crystal & symmetry & system & method & calculated energy gap [eV] \\
\hline
Cd3Pb5O8 & Imm2 & - & LDA & 1.23 \\
W2SeO9 & Cmmm & in the W2CrO9 lattice & PBE & 0.00 \\
Hf2Zr3In & P-6m2 & - & LDA & 0.00 \\
ordered Ge0.8125Si0.1875 & Cm & uniaxial [010] strain of -1.5%, laterally clamped & GLLB-SC & 0.36 \\
Pb2TiSnO6 & P4/mmm & - & PBE & 1.81 \\
IrAsI & - & two-dimensional (2D) nanosheet, ε_biax = -3% in plane & PBE & 0.00 \\
Sn3Ge3N8 & Pm & - & HSE06@PBE & 1.93 \\
Ba2LaSbO6 & R-3 & - & LDA & 3.72 \\